First-principles data

r2SCAN meta-GGA predicts that Na2Mn2Se3 in C2/c has an effective mass of electrons along the crystallographic b axis of 1.2 m₀, an electron mass 19° off the ab-plane normal of 1.7 m₀ and a conduction-band effective mass at 19° from the a axis of 2.9 m₀.
r2SCAN meta-GGA predicts that tetragonal Cu₁₀Fe₂Sb₄S₁₃ in I-42m has a mn* parallel to the (001) plane of 2.0 m₀ and a c-axis electron effective mass of 1.9 m₀.